Simulation summary

SCAN gives MoVS2Se2 [P-6m2] (+2.4% biaxial strain in the (0001) plane, other dimensions held) a maximum local spin moment of 1.136 μ_B.
r²SCAN gives SrCa2V2O7 [Cmcm] a maximum local spin moment of 0.890 μ_B.
LDA predicts that La4MnOS6 [P6_3mc] (remark: not the ground state) has a maximum local spin moment of 4.527 μ_B.
PBE predicts that Ir2CoAl3 [C2/m] (+1.2% uniaxial strain along [010]) has a maximum local spin moment of 0.107 μ_B.
PBE gives NaCrP2S7 [C2] (biaxial ε∥ = +1.2%, (001) plane) a maximum local spin moment of 2.811 μ_B, an energy difference ΔE with respect to the unstrained lattice of 1.202 meV atom⁻¹ and an average in-plane stress (σxx + σyy)/2 (tensile > 0) of 0.719 GPa.
PBE+U gives spiroffite-type Co2Te3O8 a maximum local spin moment of 2.720 μ_B.
PBE predicts that K4NiAs2 [Cmcm] has a maximum local spin moment of 0.890 μ_B.
PBE+D3(BJ) predicts that W3ReS8 [P-6m2] (remark: doubtful) has a maximum local spin moment of 0.322 μ_B.
PBE+U gives RbMnVO4 [R-3] a maximum local spin moment of 4.570 μ_B.
PBE predicts that Co13Ga6Al7 [R-3] has a maximum local spin moment of 0.690 μ_B.
SCAN gives Li2MnV3O8 [P6_3mc] ([1-100], [0001] shear strain component = +4.5%) a maximum local spin moment of 4.155 μ_B.
PBE predicts that Ta10NiGa7 [P-31m] has a maximum local spin moment of 0.000 μ_B.